Simulation summary

[LDA] Be2OTe [P-4m2] (remark: doubtful: it includes the strain energy of another functional's geometry): excess enthalpy over a mechanical mixture of F-43m BeTe and F-43m BeO = 699.8 meV atom⁻¹